{"formula": "BaEuGa4O8", "sg": "Imm2", "xc": "r2SCAN", "states at the Fermi level per eV per atom of its element (Ba 5d)": 0.003, "states at the Fermi level per eV per atom of its element (Eu 5d)": 0.012, "states at the Fermi level per eV per atom of its element (Eu 4f)": 3.77, "states at the Fermi level per eV per atom of its element (Ga 4s)": 0.007, "states at the Fermi level per eV per atom of its element (Ga 4p)": 0.002, "states at the Fermi level per eV per atom of its element (O 2p)": 0.005}
{"formula": "intermetallic Ni6RuCu", "sg": "P4/mmm", "xc": "r2SCAN", "log moment slope with log volume": 0.98, "hydrostatic bulk modulus [GPa]": 213}
{"formula": "K6CoF8", "sg": "R-3m", "xc": "r2SCAN+U", "mean Bader basin volume (K) [Å³]": 19.2, "mean Bader basin volume (Co) [Å³]": 9.6, "mean Bader basin volume (F) [Å³]": 16.6}
{"formula": "C3H16Cd2N2O14S3", "sg": "P-1", "xc": "r2SCAN+rVV10", "bulk modulus [GPa]": 31}
{"formula": "cesium rubidium oxide (CsRb5O2)", "sg": "Amm2", "xc": "r2SCAN+rVV10", "volume [Å³/atom]": 53.3}
{"formula": "sodium yttrium iodide (Na3YI6)", "sg": "C2", "xc": "r2SCAN+rVV10", "nearest neighbours (Y–I) [Å]": 3.04, "nearest neighbours (Na–I) [Å]": 3.14}
{"formula": "thallium scandium plutonium sulfide (Tl3ScPu2S6)", "sg": "C2/m", "xc": "HSE06", "calculated band gap [eV]": 2.23}
{"formula": "thallium gallium iodide (TlGa2I3)", "sg": "I4/mmm", "xc": "r2SCAN+rVV10", "energy above hull [meV/atom]": 137, "cohesive energy [eV/atom]": 2.53, "density [g/cm³]": 5.38, "formation energy with spin-orbit coupling [eV/atom]": -0.367}